{"formula": "lead(II) selenide", "case": "ultrathin sheet", "xc": "PBEsol", "lowest ω_opt(Γ) (< 0 if imaginary) [1/cm]": 34.77}
{"formula": "CuCo2Ni", "sg": "P3m1", "xc": "PET-OMat-S (machine-learned potential)", "lowest ω_opt(Γ) (< 0 if imaginary) [1/cm]": 88.13}
{"formula": "SbAsP2", "sg": "P1", "case": "+2.25% shear strain between [010] and [100]", "xc": "PBE+D3(BJ)", "lowest ω_opt(Γ) (< 0 if imaginary) [1/cm]": 87.91}
{"formula": "antimony(III) telluride", "case": "ultrathin sheet, +1% biaxial strain in its plane", "xc": "PBE+D4", "lowest ω_opt(Γ) (< 0 if imaginary) [1/cm]": 48.09}
{"formula": "Ti2CSi", "sg": "R-3m", "xc": "PET-OMat-S (machine-learned potential)", "lowest ω_opt(Γ) (< 0 if imaginary) [1/cm]": 198.2}
{"formula": "In2Al3NSb4", "sg": "R3m", "xc": "PET-MAD-S 1.6 (machine-learned potential)", "lowest ω_opt(Γ) (< 0 if imaginary) [1/cm]": -185.3}
{"formula": "carbon", "sg": "Fd-3m", "case": "+1% biaxial strain in the (110) plane", "xc": "GFN1-xTB (tight binding)", "lowest ω_opt(Γ) (< 0 if imaginary) [1/cm]": 1285}
{"formula": "PbFCl", "sg": "F-43m", "case": "on the lattice of BaFCl", "xc": "LDA", "lowest ω_opt(Γ) (< 0 if imaginary) [1/cm]": -84.98, "one-third of the trace of the high-frequency dielectric tensor": 4.007, "long-wavelength refractive index n∞ averaged over polarisation directions": 2.002, "signed birefringence (nε − nω)": 0.000, "expt.": "unstrained PbFCl (P4/nmm): refractive index 2.15 (single crystal, at 420 nm)"}
{"formula": "Ge5Si3", "sg": "P3m1", "case": "-2.4% uniaxial strain along [11-20]", "xc": "PBEsol", "lowest ω_opt(Γ) (< 0 if imaginary) [1/cm]": 51.01}
{"formula": "NbAl2", "sg": "I4/mmm", "case": "at 6 GPa", "xc": "PBEsol", "lowest ω_opt(Γ) (< 0 if imaginary) [1/cm]": 242.1}
{"formula": "ordered Zr0.8Ti0.2O2", "sg": "Immm", "xc": "rigid-ion Morse (force field)", "lowest ω_opt(Γ) (< 0 if imaginary) [1/cm]": -94.72}
{"formula": "PTaO4", "sg": "Cmmm", "xc": "PET-OMAD-S (machine-learned potential)", "lowest ω_opt(Γ) (< 0 if imaginary) [1/cm]": 154.7}
{"formula": "Sn3SiO8", "sg": "R-3", "xc": "PBEsol", "lowest ω_opt(Γ) (< 0 if imaginary) [1/cm]": 90.13, "one-third of the trace of the high-frequency dielectric tensor": 5.256, "long-wavelength refractive index n∞ averaged over polarisation directions": 2.293}
{"formula": "CaF2-type cobalt disilicide", "xc": "LDA", "lowest ω_opt(Γ) (< 0 if imaginary) [1/cm]": 349.2}
{"formula": "W2MoO9", "sg": "P4/mmm", "xc": "PET-OMat-S (machine-learned potential)", "lowest ω_opt(Γ) (< 0 if imaginary) [1/cm]": -319.0}
{"formula": "ordered MgSe0.4Te0.6", "sg": "I-4m2", "xc": "PET-OMAD-S+D3(BJ) (machine-learned potential)", "lowest ω_opt(Γ) (< 0 if imaginary) [1/cm]": 32.96}